Computed values

1. product complex of the gas-phase protolysis MnCp2 + CH3OH → Mn(CH3O)Cp + CpH, sextet: ωB97X-D3(BJ) distance between the H and C atoms that become bonded in the reaction 1.11 angstrom, Mayer bond order (MBO) of the H–C bond created during the reaction 0.89